First-principles data

crystal; space group; case; method; average distance from each atom to its closest neighbor [angstrom]; z_max − z_min of the slab's atomic positions [angstrom]; minimum interatomic distance [angstrom]
monoclinic Cr2ScTe4; C2/m, No. 12; (001) face, 12.2 Å slab; DFT (PBEsol); 2.660; 11.74; 2.561
tetragonal Zn2CdMg2Se5; I-4m2, No. 119; (100) face, 4.1 Å slab; HSE06 hybrid DFT; 2.442; 3.127; 2.373